Calculated properties

LiOH·H$_2$O(100) in #40 by r²SCAN+rVV10 -> surface energy σ 0.5 J/m2
Co$_2$SiP(100) in #14, NM calculation by r2SCAN -> surface energy σ 2.2 J/m2
WErHoB$_6$(10$\bar{1}$3) in #183 by r²SCAN+rVV10 -> surface energy σ 2.5 J/m2
Os$_3$RhTe$_8$(01$\bar{1}$2) in #148 by r2SCAN -> surface energy σ 1.1 J/m2